| Crystal | Symmetry | Case | Functional | ΔE<sub>f</sub> [eV/atom] |
|---|---|---|---|---|
| FeMnP<sub>2</sub>Te<sub>6</sub> | R3, rhombohedral | ultrathin sheet, 1 ML | rVV10 | 0.15 |